Simulation summary

AgGaS2 (P3m1, No. 156) by DFT-PBEsol -> enthalpy of formation -0.42 eV/atom; vs measured: AgGaS2 (I-42d): formation enthalpy = -302.8 kJ/mol (298 K, EMF)